{"compound": "the coincidence interface of Al(111) with Al-terminated α-Al2O3(0001)", "system": "matched at 3:1 surface cells, rotated by 30°, Al2O3 strained by 2.8% and 2.8%", "method": "r2SCAN", "remark": "an idealized interface", "shortest Al-Al distance across the interface [Å]": 2.62, "shortest Al–O interatomic distance across the interface [Å]": 1.91}